Calculated properties

According to DD-RSH-CAM, Ru_Al in ordered In0.25Al0.75P (space group P-43m, #215) (an ordered alloy) has a shortest Ru–P separation, defect charge -2 of 2.38 Å and a magnitude of the Ru displacement from its lattice site for defect charge -2 of 0.01 Å.